Computed values

amorphous Ta35Ti26Bi22La17 oxide
functional: r2SCAN+rVV10
remark: a learned potential made the glass
volumetric mass density: 7.062 g cm⁻³
modulus of elasticity: 88.5 GPa
average coordination number of the cations: 6.01
average bond length: 2.162 angstrom
formation energy: -2.94 eV per atom

a-Ga₂₆Ge₂₀Se₅₄
functional: r2SCAN with HSE06's shift
remark: a learned potential made the glass; this method failed a lab check: Tauc gap, between like materials
theoretical Tauc gap: 1.42 eV

a-B₃₅C₆₅ (ρ = 2.890 g/cm³)
functional: r2SCAN+rVV10
remark: a learned potential made the glass
modulus of elasticity: 521 GPa
average coordination number: 4.08
average bond length: 1.596 angstrom
formation energy: 0.483 eV per atom
p: 11 GPa

a-SiLaOxNy (Si:La = 66:34, O:N = 85:15)
functional: r2SCAN with HSE06's shift
remark: a learned potential made the glass
refractive index at 633 nm: 1.803

a-As₅Ge₁₀Se₄₅Te₄₀
functional: r2SCAN with HSE06's shift
remark: a learned potential made the glass; this method failed a lab check: Tauc gap, between like materials
theoretical Tauc gap: 0.988 eV

a-Ta₀.₅₁Al₀.₃₆La₀.₁₃O₂.₀₁
functional: r2SCAN+rVV10
remark: a learned potential made the glass
volumetric mass density: 6.402 g cm⁻³
modulus of elasticity: 115 GPa
average coordination number of the cations: 5.59
average bond length: 2.019 angstrom
formation energy: -3.19 eV per atom

a-Ge₁₂S₆₈Si₂₀
functional: HSE06 hybrid DFT
remark: a learned potential made the glass
theoretical energy gap excluding band tails: 3.29 eV

a-Si₀.₇₇Mg₀.₁₆B₀.₀₇O₁.₈₀₅
functional: r2SCAN with HSE06's shift
remark: a learned potential made the glass
theoretical Tauc gap: 6.94 eV
refractive index at 633 nm: 1.505

amorphous Ge11Si6S44Te39
functional: r2SCAN+rVV10
remark: a learned potential made the glass
volumetric mass density: 3.967 g cm⁻³
modulus of elasticity: 17.9 GPa
average coordination number: 2.41
average bond length: 2.410 angstrom
formation energy: -0.148 eV per atom

a-Ge₃₅S₅₀Sb₁₅
functional: r2SCAN with HSE06's shift
remark: a learned potential made the glass; this method failed a lab check: Tauc gap, between like materials
theoretical Tauc gap: 1.15 eV

a-Ag₁₅Ge₁₅Sb₂₀Se₅₀
functional: r2SCAN with HSE06's shift
remark: a learned potential made the glass; this method failed a lab check: Tauc gap, between like materials
theoretical Tauc gap: 0.965 eV

a-C₀.₄₉Si₀.₃₅N₀.₁₆ (ρ = 2.372 g/cm³)
functional: r2SCAN meta-GGA
remark: a learned potential made the glass
static dielectric constant: 13.4

amorphous Ge34Se66
functional: r2SCAN+rVV10
remark: a learned potential made the glass
volumetric mass density: 4.195 g cm⁻³
modulus of elasticity: 16.2 GPa
average coordination number: 2.67
formation energy: -0.193 eV per atom

a-SiBOxNy (Si:B = 87:13, O:N = 43:57)
functional: r2SCAN+rVV10
remark: a learned potential made the glass
volumetric mass density: 2.684 g cm⁻³
modulus of elasticity: 161 GPa
average coordination number of the cations: 3.88
average bond length: 1.674 angstrom
formation energy: -1.73 eV per atom

a-Ge₂₄Sb₈Te₆₈
functional: r2SCAN with HSE06's shift
remark: a learned potential made the glass
refractive index at 1550 nm: 4.548

amorphous Si67Y33 oxide
functional: r2SCAN+rVV10
remark: a learned potential made the glass
volumetric mass density: 3.386 g cm⁻³
modulus of elasticity: 84.4 GPa
average coordination number of the cations: 4.79
average bond length: 1.929 angstrom
formation energy: -3.25 eV per atom